spinel magnesium orthogermanate, biaxially strained by -1% in the (110) plane / DFT (PBEsol) (remark: doubtful) / directionally averaged hole effective mass (harmonic mean) 0.978 m_e
HfZrSeS3O2, nanosheet, in-plane strain: +1%, biaxial / GLLB-SC / directionally averaged hole effective mass (harmonic mean) 0.506 m_e